Simulation summary

According to HSE06, Sc2TiZn (P4/mmm) has an elastic Debye temperature θD of 438.6 K. At the HSE06+D3(BJ) level, In4Se3S (Pm) shows a bulk modulus B0 of 33 GPa. At the mBEEF level, TaNbC (Cm) shows a formation energy per atom of -0.6 eV atom⁻¹. According to PBEsol, Hf2In2N (R-3m) (remark: without LO-TO splitting) has a highest optical phonon frequency at Γ of 539 cm-1. At the r²SCAN0 level, ZnGa2GeO6 (P-3m1) shows a calculated Eg of 2.4 eV. According to PBEsol, BaSBr (Immm) has a polycrystalline shear modulus in the Voigt-Reuss-Hill approximation of 7.69 GPa, a Young's modulus E in the Hill approximation of 20.93 GPa, a Poisson's ratio νH in the Hill approximation of 0.360, a speed of sound (longitudinal, polycrystalline) of 2.939 km/s and a shear sound speed (polycrystalline) of 1.374 km/s. According to HISS, CoPtAl2 (Pmc2_1) (in the unit cell of CoCuAl2) has a calculated Eg of 0.0 eV. At the HSE06 level, Sc3TiN4 (Cmmm) (remark: without LO-TO splitting) shows a highest optical phonon frequency at Γ of 686 cm-1. According to PBEsol, CuAl3Ga2O8 (Imm2) has a cell volume per atom of 10 Å³/atom. According to HSE06, MgCd7Te8 (P3m1) has a calculated Eg of 1.8 eV. At the HSE12s level, LuAsO4 (I41/a) shows a calculated Eg of 6.3 eV. At the PET-OMat-S (machine-learned potential) level, Ga3AlP2Sb2 (P3m1) shows a bulk modulus B0 of 56 GPa. At the PET-MAD-S 1.6 (machine-learned potential) level, MgCd2HgS4 (Pm) shows a cell volume per atom of 25 Å³/atom. According to PET-MAD-S 1.6 (machine-learned potential), Nb2Pt (I4/mcm) (at a pressure of 12 GPa) has a lowest optical phonon frequency at Γ (imaginary shown as negative) of 91.79 cm-1. According to rev-vdW-DF2, MgCd2Pd3Zn2 (Immm) has an average DOS within approximately ±0.4 eV of the Fermi level of 0.276 states/eV per atom. At the r2SCAN level, SrMgPO4F (C2/c) shows a mean Sr-site bond distance (CN = 7) of 2.559 angstrom. According to PBEsol, Mo2NbIr (P42/mmc) (remark: without LO-TO splitting) has a highest optical phonon frequency at Γ of 339 cm-1. According to PBEsol, half-Heusler ZrPdGe (F-43m) has a me* of 0.68 m_0. According to PBEsol, Cs2K2BeBi2 (R-3m) has a lowest optical phonon frequency at Γ (imaginary shown as negative) of 19.58 cm-1. According to WC, ScTi2B6 (P6/mmm) (in the unit cell of ScV2B6) has an average DOS within approximately ±0.2 eV of the Fermi level of 0.180 states/eV per atom. According to rVV10, SbTe (I4/mmm) (remark: without LO-TO splitting) has a highest optical phonon frequency at Γ of 130 cm-1. At the MACE-MPA-0 (machine-learned potential) level, LaMg2Cu2 (I4/mmm) (remark: without LO-TO splitting) shows a highest optical phonon frequency at Γ of 272 cm-1. According to BEEF-vdW, Ca2SnSiAs4 (I-4) (remark: doubtful) has a me* of 0.17 m_0. According to LDA, Nb4GaGeC2 (P-6m2) (remark: doubtful: it includes the strain energy of another functional's geometry) has a formation energy per atom of -0.6 eV atom⁻¹. At the BEEF-vdW level, CS14 (R-3m) (at a pressure of 6 GPa) shows a lowest optical phonon frequency at Γ (imaginary shown as negative) of 37.91 cm-1. At the PBEsol level, InGa2BSb3P (Cm) (+2% biaxial strain in the (010) plane) (remark: without LO-TO splitting) shows a highest optical phonon frequency at Γ of 567 cm-1. At the rVV10 level, Hf2ZrSe4Te2 (P3m1) (at a pressure of 2 GPa) shows a calculated Eg of 0.0 eV. According to LDA, LaRu2AsP (I4mm) has a cell volume per atom of 17 Å³/atom. At the PBEsol level, Sc2InAl3N6 (P-3m1) (remark: without LO-TO splitting) shows a highest optical phonon frequency at Γ of 734 cm-1. At the PBEsol+DMFT level, TaTiMoS6 (P3m1) shows a largest local d moment surviving at long times in the paramagnet of 0.047 μ_B, a maximum instantaneous local moment of a d shell of 1.755 μ_B and a QP mass enhancement of 1.012. According to TM, Y3Ir2Au (P4/mmm) has a cell volume per atom of 21 Å³/atom. According to rev-vdW-DF2, Pd5GaP (P4/mmm) has an average DOS within approximately ±0.2 eV of the Fermi level of 0.122 states/eV per atom.